Calculations on columbite-type V₂NiO₆ with Boltzmann equation in r2SCAN+U (remark: without scattering by spins) yield a ratio of maximum to minimum directional lattice thermal conductivity at 300 K from the Boltzmann transport equation with r2SCAN+U of 1.57, a lowest directional κ_L at 300 K (r2SCAN+U, phonon BTE) of 4.91 W m⁻¹ K⁻¹, an average lattice thermal conductivity at 300 K from the Boltzmann transport equation with r2SCAN+U of 6.06 W m⁻¹ K⁻¹ and a mean phonon thermal conductivity κ_ph at 300 K and 20 nm grain size calculated using r2SCAN with a Hubbard U correction of 3.1 W m⁻¹ K⁻¹. With Boltzmann equation in r2SCAN+U, we obtain for Ba2MnTaO6 [I4/mmm] (remark: without scattering by spins) a ratio of maximum to minimum directional lattice thermal conductivity at 300 K from the Boltzmann transport equation with r2SCAN+U of 1.45, a lowest directional κ_L at 300 K (r2SCAN+U, phonon BTE) of 5.28 W m⁻¹ K⁻¹ and an average lattice thermal conductivity at 300 K (r2SCAN+U) of 6.90 W m⁻¹ K⁻¹. Calculations on GeW₁₈O₃₈ [P3, trigonal] (temperature: 300, grain: 50) with Boltzmann equation in r2SCAN+U yield a ratio of maximum to minimum directional lattice thermal conductivity at 300 K from the Boltzmann transport equation with r2SCAN+U of 1.02, a mean phonon Γ/ω at 300 K (r2SCAN+U BTE) of 0.58 %, a proportion of κ_lat due to intermode phonon tunnelling at 300 K (Boltzmann transport, r²SCAN+U) of 3.88 % and a mean phonon thermal conductivity κ_ph at 300 K and 50 nm grain size calculated using r2SCAN with a Hubbard U correction of 4.2 W m⁻¹ K⁻¹. Calculations on Ta2V4O9 [P-1] with Boltzmann equation in r2SCAN+U (remark: without scattering by spins) yield a ratio of maximum to minimum directional lattice thermal conductivity at 300 K from the Boltzmann transport equation with r2SCAN+U of 1.34, a lowest directional κ_L at 300 K (r2SCAN+U, phonon BTE) of 10.38 W m⁻¹ K⁻¹, an average lattice thermal conductivity at 300 K from the Boltzmann transport equation with r2SCAN+U of 11.82 W m⁻¹ K⁻¹ and a mean phonon thermal conductivity κ_ph at 300 K and 50 nm grain size calculated using r2SCAN with a Hubbard U correction of 5.1 W m⁻¹ K⁻¹.